Simulation summary

At the r²SCAN level, Sr(La) in Na2LaBiTe4 (space group P2/m) (1-in-4 replacement) shows an a-axis lattice constant of 7.909 angstrom, a unit cell dimension b of 4.549 angstrom, a c lattice constant of 8.014 angstrom, an avg. dopant–NN distance (6 neighbors) of 3.298 angstrom and a volume change per atom of 0.154 %.

At the r2SCAN+SOC level, In(Au) in Ba2AuAg3Sn4 (space group P-4m2) (1-in-4 replacement) (remark: doubtful: it includes the strain energy of another functional's geometry) shows a substitution energy of 0.1 eV.

According to r2SCAN+D3(BJ)-ATM, Te(S) (site 3 of 3) in Cu2SiS3 (space group Fdd2) (1-in-12 replacement) (remark: doubtful: it includes the strain energy of another functional's geometry) has a substitution energy of 1.3 eV.

At the WC level, the (1 0 0) facet of CaMgIn (space group P4/nmm) (13.4-Å-thick slab) shows a calculated band gap E_g of 0.0 eV.